DFT results

| Compound | Space group | Functional | Remark | Result |
|---|---|---|---|---|
| CrMnLu<sub>2</sub>O<sub>7</sub> | C2 | r2SCAN+U | - | maximum local magnetic moment 2.62 μ_B; μ<sub>0M</sub> 0.48 T; lowest energy among non-FM spin configurations, referenced to FM 1 meV per magnetic atom |
| NiLaSrO<sub>4</sub> | I4mm | r2SCAN+rVV10 | - | maximum local magnetic moment 1.02 μ_B; μ<sub>0M</sub> 0.00 T; magnitude of the spin polarisation of the Fermi-level density of states 0.0 %; lowest energy among non-FM spin configurations, referenced to FM -5 meV per magnetic atom |
| MoCoF<sub>6</sub> | R-3 | r2SCAN+U | - | maximum local magnetic moment 2.65 μ_B; μ<sub>0M</sub> 0.11 T; lowest energy among non-FM spin configurations, referenced to FM -21.7 meV per magnetic atom |
| VCaF<sub>5</sub> | C2/c | GGA-PBE | - | maximum local magnetic moment 1.47 μ_B; μ<sub>0M</sub> 0.00 T; lowest energy among non-FM spin configurations, referenced to FM -2 meV per magnetic atom |
| FeMnLi<sub>2</sub>O<sub>4</sub> | C2/c | PBE+U | - | maximum local magnetic moment 3.88 μ_B; μ<sub>0M</sub> 0.00 T; lowest energy among non-FM spin configurations, referenced to FM -52 meV per magnetic atom |
| NiCo<sub>3</sub>Si<sub>2</sub> | P2<sub>1</sub>/m | r²SCAN | - | maximum local magnetic moment 1.08 μ_B; μ<sub>0M</sub> 0.41 T; magnitude of the spin polarisation of the Fermi-level density of states 32 %; lowest energy among non-FM spin configurations, referenced to FM 14 meV per magnetic atom |
| gadolinium disilicide (GdSi<sub>2</sub>) | P6/mmm | r²SCAN | - | maximum local magnetic moment 7.12 μ_B; μ<sub>0M</sub> 0.00 T; magnitude of the spin polarisation of the Fermi-level density of states 0.0 %; lowest energy among non-FM spin configurations, referenced to FM -75 meV per magnetic atom |
| PuCaNaF<sub>6</sub> | P3 | r²SCAN | the magnetic order is undecided | maximum local magnetic moment 4.45 μ_B; μ<sub>0M</sub> 0.00 T; lowest energy among non-FM spin configurations, referenced to FM -1 meV per magnetic atom |